gaseous SiF4(PH3)
functional: PBE0-D3(BJ)
Si-L bond length (L bound through F): 1.562 Å
Si-L bond length (L bound through P): 3.681 Å
partial charge on the central Si from IAO population analysis: 2.15 e
q$_{Bader}$(Si), central atom: 3.35 e

breakup of free ZrCl$_2$(OH)⁺ into the OH⁺ fragment ion and its neutral partner ZrCl$_2$
functional: ωB97M-V//ωB97X-D3(BJ)
remark: not checked against measurements
D(0 K): 11.27 eV

the aqueous oxidation of the Ge-Ge bond of GeH2(OH)-GeH3 (a cluster model of germanium) by peracetic acid, 3 further explicit waters, etchant at 1 mol/L, multistep oxidation
functional: PBE0-D3(BJ)/SMD//B3LYP-D4
remark: this method missed its lab check; B3LYP-D4 and ωB97M-V disagree, so the saddle may be misplaced; ωB97M-V's barriers for Ge and SiGe are far above those from measured etch rates
maximum Gibbs energy rise from the reactants or any minimum to a later transition state at 25 °C: 91.4 kJ mol⁻¹
log10 of the Eyring rate constant per bond (s⁻¹) at 25 °C and 1 M etchant: -3.2

sapphire (alumina), manganese atom occupying an aluminum lattice site, q = -1, 5 unpaired spins
functional: HSE06
minimum principal value of the onsite force-constant tensor Φ$_{ii}$ of the manganese atom: 11.8 eV/Å²
middle eigenvalue of the on-site force-constant matrix of Mn: 19.1 eV/Å²
on-site force constant of Mn along the stiffest direction: 19.1 eV/Å²

titanium disilicide (TiSi$_2$) (Fddd, orthorhombic), free-standing (010) slab, 1.24 nm thick,, slab of 18 atomic planes at 300 K, two silicon-terminated surfaces, each cut 0.72 Å above the next titanium plane, current flow parallel to [10$\bar{1}$], indexed with a shortest and c longest
functional: RPBE on rescaled r²SCAN geometries
remark: not checked against measurements
width-normalized ballistic conductance: 7.35 G₀/nm
ballistic electrical conductance divided by cross-section area: 0.456 ×10¹⁵ S/m²
ballistic conductance per unit area relative to bulk: 0.793
CRTA conductivity divided by the bulk value at identical τ: 0.570

Cu (Fm-3m), cleavage through a sheet of Mg on Cu sites in the (111) plane, 4.52 Mg per nm² or 1 per 4 primitive cells of the plane, neutral cell, cut between atomic planes 2.06 Å apart
functional: r²SCAN+rVV10 on r²SCAN geometries
remark: the same calculation in r2SCAN missed its lab check
E$_{seg}$ per Mg atom (bulk → relaxed cleavage surface, negative values weaken cohesion): -0.75 eV
change in relaxed work of separation ΔW$_{sep}$/W$_{sep}$,0 relative to the pure crystal: -14.6 %

oxygen vacancy (V_O) in low-density amorphous InGaZnO$_4$ (ρ = 5.24 g/cm³), realization no. 1 of the 168-atom cell
functional: HSE06 + transition-state theory with r²SCAN prefactors
remark: a learned potential made the glass; not checked against measurements; corrected for the glass's own relaxation
activation energy E$_a$ for diffusion of the defect with charge +2 between 100 and 400 °C: 1.31 eV
log₁₀(D₀ / cm² s⁻¹) for charge state +2, 100–400 °C: -2.1

reaction Ru(cymene)(tmm)(g) + 2 CH3OH(g) → Ru(s) + 7 C2H4(g) + 2 CO(g), cymene: p-cymene, tmm: trimethylenemethane
functional: CCSD(T) with measured sublimation enthalpies
enthalpy of reaction at 298 K: 4.01 eV

clean IrO$_2$(110) surface, surface Ir atom (bonded to 6 O; 1.2 Å below the surface's top heavy atom; one of 6 alike)
functional: PBEsol ΔSCF on r²SCAN+rVV10 geometries
remark: its lab check passed, but had no case like this; the thin slab distorts; its calibration, in a metal, may not carry over
Ir 4f7/2 core-level binding energy relative to E$_F$ (calibrated against one experimental peak): 61.71 eV

COOH(a) → CO(a) + OH(a), TiN(100), N/Ti termination
functional: optB88-vdW//rev-vdW-DF2
remark: not checked against measurements
ΔE$_{rxn}$ (species adsorbed separately): -0.48 eV

amorphous phase of In-Ga-Zn-O with 4:2:3 cation stoichiometry, Ga atom (bonded to 4 O; 3.19 Å from the defect) at interstitial H (charge -1; as H on metal; nearest metals Zn at 1.7 Å, Zn at 1.8 Å, In at 2.4 Å, In at 3.2 Å and Ga at 3.2 Å)
functional: r2SCAN
remark: not checked against measurements; a learned potential made the glass; usually not the lowest form at this charge; includes a lasting rearrangement of the glass; without the cell's charged background, about 0.2 eV higher per unit of positive charge; with the core hole its sign may differ
initial-state Ga 1s core-level shift (CLS) from the mean Ga binding energy in the defect-free film: 0.24 eV
initial-state Ga 1s core-level binding energy shift relative to the same atom in the defect-free structure: -0.03 eV

a-HfO$_2$ slab with 6.7 surface OH per nm², reaction [C2H3O2]* + HfCp2Cl2 → Cl* + [C2H3O2]Hf(C5H5)2Cl* (HfCp2Cl2 = dichlorobis(cyclopentadienyl)hafnium) at a full inhibitor layer of acetic acid (bound by AcOH + OH* → C2H3O2* + H2O; 6.7 per nm²), 1.19 nm² supercell
functional: ωB97M-V//r²SCAN+rVV10
remark: not checked against measurements; in the adsorbed product the ligand only bridges to the surface; one patch of a glass that a learned potential made
reaction energy to the adsorbed products, relative to the separated reactants: 0.06 eV